Computed values

* m-HfO2, In_Hf, net spin 2 μB at charge +1 and 1 μB at charge 0: HISS + one-dimensional multiphonon theory with HSE06 coupling (remark: the same atoms are lower as another defect; the host also self-traps holes; from an extrapolated curve; near or past the s-wave limit, so it only shows fast capture; such values missed their lab check badly, and real capture can be far faster) direct multiphonon hole capture cross-section at 300 K, charge state 0 1.9e-14 cm²
* Si, Rh_Si, net spin 1 μB at charge 0 and 0 μB at charge -1: r2SCAN + one-dimensional multiphonon theory with HSE06 coupling (remark: from an extrapolated curve; other routes probably dominate; such values missed their lab check badly, and real capture can be far faster) direct multiphonon hole capture cross-section at 300 K, charge state -1 1.3e-20 cm²
* zinc-blende Si0.5Ge0.5, (B_Ge + Vac_Si) complex, an ordered alloy, net spin 0 μB at charge +1 and 1 μB at charge 0: DD-r2SCAN + one-dimensional multiphonon theory with HSE06 coupling (remark: the carrier changes its orbital on the way; such values missed their lab check badly, and real capture can be far faster) direct multiphonon hole capture cross-section at 300 K, charge state 0 1.6e-14 cm²
* HfZrO4 (Pc), W on Hf's site, net spin 1 μB at charge -3 and 0 μB at charge -4: DD-r2SCAN + one-dimensional multiphonon theory with HSE06 coupling (remark: the repulsion is overstated; such values missed their lab check badly, and real capture can be far faster) direct MPE electron capture cross section at 300 K (initial charge -3) 1.6e-20 cm²
* GaN, P_N, net spin 1 μB at charge +1 and 0 μB at charge 0: HISS + one-dimensional multiphonon theory with HSE06 coupling (remark: near or past the s-wave limit, so it only shows fast capture; such values missed their lab check badly, and real capture can be far faster) direct multiphonon hole capture cross-section at 300 K, charge state 0 1e-13 cm²
* InGaZnO4 (P2/m), Pt_Ga, with its cations ordered, net spin 1 μB at charge +2 and 0 μB at charge +1: DD-r2SCAN + one-dimensional multiphonon theory with HSE06 coupling (remark: such values missed their lab check badly, and real capture can be far faster) direct multiphonon hole capture cross-section at 300 K, charge state +1 1.6e-18 cm²
* 4H-SiC, (F_C + Vac_Si) complex, on the hexagonal site of C and the quasi-cubic site of Si, net spin 1 μB at charge 0 and 0 μB at charge -1: DD-r2SCAN + one-dimensional multiphonon theory with HSE06 coupling (remark: such values missed their lab check badly, and real capture can be far faster) direct MPE electron capture cross section at 300 K (initial charge 0) 9.8e-20 cm²
* beta-Si3N4 (P63/m), Rh_Si, net spin 0 μB at charge +1 and 1 μB at charge 0: r2SCAN + one-dimensional multiphonon theory with HSE06 coupling (remark: depends on where the coupling is taken; such values missed their lab check badly, and real capture can be far faster) direct multiphonon hole capture cross-section at 300 K, charge state 0 1.7e-15 cm²
* α-Al2O3 (R-3c), vacancy of Al, net spin 3 μB at charge 0 and 2 μB at charge -1: HSE06 + one-dimensional multiphonon theory (remark: the spin is unsure; the carrier changes its orbital on the way; from an extrapolated curve; other routes probably dominate; such values missed their lab check badly, and real capture can be far faster) direct multiphonon hole capture cross-section at 300 K, charge state -1 3.8e-16 cm², direct multiphonon hole capture cross-section at 150 K, charge state -1 7.4e-16 cm², direct multiphonon hole capture cross-section at 450 K, charge state -1 2.7e-16 cm², nonradiative hole capture coefficient at 300 K, direct multiphonon emission, for a centre initially in charge state -1 3.1e-09 cm³/s, activation energy of the hole capture cross section near 300 K for charge state -1 -0.02 eV
* β-Ga2O3, Cr_Ga, on the Ga site with 4 O neighbours at a mean 1.84 Å, net spin 1 μB at charge +2 and 2 μB at charge +1, in a metastable form at charge +1: r2SCAN + one-dimensional multiphonon theory with HSE06 coupling (remark: the host also self-traps holes; the repulsion is overstated; such values missed their lab check badly, and real capture can be far faster) direct multiphonon hole capture cross-section at 300 K, charge state +1 1.4e-21 cm²
* rutile (TiO2), Ag_Ti, net spin 1 μB at charge 0 and 0 μB at charge -1, in a metastable form at charge 0: HISS + one-dimensional multiphonon theory with HSE06 coupling (remark: the spin is unsure; depends on the cell's size; from an extrapolated curve; such values missed their lab check badly, and real capture can be far faster) direct MPE electron capture cross section at 300 K (initial charge 0) 3.6e-24 cm²
* ZnO, Mn_Zn, net spin 3 μB at charge +2 and 4 μB at charge +1: HISS + one-dimensional multiphonon theory with HSE06 coupling (remark: such values missed their lab check badly, and real capture can be far faster) direct multiphonon hole capture cross-section at 300 K, charge state +1 1.4e-20 cm²
* AlN, Ru_Al, net spin 2 μB at charge -1 and 3 μB at charge -2: DD-r2SCAN + one-dimensional multiphonon theory with HSE06 coupling (remark: the spin is unsure; a lower electronic state was found; the carrier changes its orbital on the way; other routes probably dominate; such values missed their lab check badly, and real capture can be far faster) direct MPE electron capture cross section at 300 K (initial charge -1) 3.7e-23 cm²
* A-La2O3, Zn_La, net spin 1 μB at charge 0 and 0 μB at charge -1: HSE06 + one-dimensional multiphonon theory (remark: the same atoms are lower as another defect; the host also self-traps holes; from an extrapolated curve; near or past the s-wave limit, so it only shows fast capture; such values missed their lab check badly, and real capture can be far faster) direct multiphonon hole capture cross-section at 300 K, charge state -1 3.9e-14 cm², direct multiphonon hole capture cross-section at 150 K, charge state -1 8.2e-14 cm², direct multiphonon hole capture cross-section at 450 K, charge state -1 2.5e-14 cm², nonradiative hole capture coefficient at 300 K, direct multiphonon emission, for a centre initially in charge state -1 3e-07 cm³/s, activation energy of the hole capture cross section near 300 K for charge state -1 -0.03 eV
* monoclinic ZrO2 (P21/c), F_i, net spin 2 μB at charge +1 and 1 μB at charge 0, in a metastable form at charge 0: r2SCAN + one-dimensional multiphonon theory with HSE06 coupling (remark: the same atoms are lower as another defect; the host also self-traps holes; from an extrapolated curve; near or past the s-wave limit, so it only shows fast capture; such values missed their lab check badly, and real capture can be far faster) direct multiphonon hole capture cross-section at 300 K, charge state 0 3e-18 cm²
* α-quartz SiO2 (P3221), O_i, net spin 0 μB at charge 0 and 1 μB at charge -1: HSE06 + one-dimensional multiphonon theory (remark: a lower electronic state was found; other routes probably dominate; such values missed their lab check badly, and real capture can be far faster) direct multiphonon hole capture cross-section at 300 K, charge state -1 5.2e-15 cm², direct multiphonon hole capture cross-section at 150 K, charge state -1 7.6e-15 cm², direct multiphonon hole capture cross-section at 450 K, charge state -1 5e-15 cm², nonradiative hole capture coefficient at 300 K, direct multiphonon emission, for a centre initially in charge state -1 3e-08 cm³/s, activation energy of the hole capture cross section near 300 K for charge state -1 -0.01 eV